First-principles data

Crystal & Space group & Method & Isochoric specific heat at 298 K [J/(g K)] \\
\hline
ZnTiF$_{6}$·6H$_{2}$O & R$\bar{3}$, #148 & r2SCAN+rVV10 & 1.14 \\
GaMgF$_{5}$ & P2$_{1}$2$_{1}$2$_{1}$, #19 & DFT-r2SCAN & 0.747 \\
PbLiP$_{3}$O$_{9}$ & P$\bar{1}$, #2 & DFT-r2SCAN & 0.504 \\
cubanite (CuFe2S3) & Pnma & DFT-r2SCAN & 0.494 \\
Cd4ZnTe5 & R3m & r2SCAN+rVV10 & 0.211 \\
wurtz-stannite SnCdLi$_{2}$S$_{4}$ & - & DFT-r2SCAN & 0.473 \\
barium carbonate & C2/c, #15 & DFT-r2SCAN & 0.420 \\
Zr$_{3}$HfO$_{8}$ & P$\bar{1}$, #2 & DFT-r2SCAN & 0.388 \\
RhSbSe & P2$_{1}$3, #198 & DFT-r2SCAN & 0.231 \\
magnesium fluoride & I4$_{1}$/amd, #141 & DFT-r2SCAN & 0.965 \\
NdBO3 & P-1 & DFT-r2SCAN & 0.405 \\
rock salt magnesium sulfide & - & DFT-r2SCAN & 0.796 \\
Y$_{2}$TeO$_{6}$ & P2$_{1}$/c, #14 & DFT-r2SCAN & 0.421 \\
chalcopyrite copper aluminum diselenide & - & DFT-r2SCAN & 0.369 \\
Sr2AlVO5 & Ima2 & r2SCAN+U & 0.520 \\
copper molybdate-III & - & DFT-r2SCAN & 0.497 \\